Simulation summary

Within HSE06, tetragonal (P42/nmc) HfO2 with Gd on 6.25% of the cation sites, Ti on 3.12% of the cation sites and compensating vacancies on 1.56% of the O sites (stress-free, one quasi-random Hf29Gd2TiO63 cell) (remark: the same calculation in r2SCAN+rVV10 missed its lab check; the tetragonal cell is distorted, and is tetragonal only on average) is found to have a one third of the trace of the static dielectric tensor at fixed strain of 39.3, a smallest principal value of ε_r^S (static) of 20.5, an ε_2^S (static, ε_1^S ≤ ε_2^S ≤ ε_3^S, principal values) of 46.0 and a largest principal static dielectric constant at fixed strain of 51.5.
Methanethiol adsorbed on amorphous Si₃N₄, surface groups: 4.3 NH₂/nm² + 4.3 NH/nm² (1.16 nm² cell, gas at 10 Pa) was studied in transition-state theory on optB88-vdW//r2SCAN+rVV10 (remark: not checked against measurements; one patch of a glass that a learned potential made; the slab has a lower form), where its log10 of the fractional coverage of physisorbed or chemisorbed intact molecules in equilibrium with the gas at 250 °C, not counting reactions equals -6.0.
An ordered monolayer of the phosphonic acid C12H27O3P (R-PO(OH)2 → RPO3* + H2, R = dodecyl) on unmodified gold (111) (3.43 molecules per nm², 1 per cell) was studied in BEEF-vdW on rev-vdW-DF2 geometries (remark: this kind of calculation missed its lab check; such changes were mostly too negative; without the herringbone reconstruction), where its work function change upon coating equals 0.23 eV.
Bis(cyclopentadienyl)cobalt adsorbed on a full inhibitor layer of (dimethylamino)trimethylsilane (bound by SiMe3(NMe2) + H* → SiC3H9* + C2H7N; 2.8 per nm²), less one molecule per cell, on a-SiO₂ with a surface OH coverage of 4.1 per nm² (1.45 nm² cell, gas at 10 Pa) was studied in transition-state theory on HSE06-D3(BJ)//r2SCAN+rVV10 (remark: not checked against measurements; one patch of a glass that a learned potential made; the slab has a lower form; with estimated vibrations), where its log10 of the fractional coverage of physisorbed or chemisorbed intact molecules in equilibrium with the gas at 250 °C, not counting reactions equals -5.6.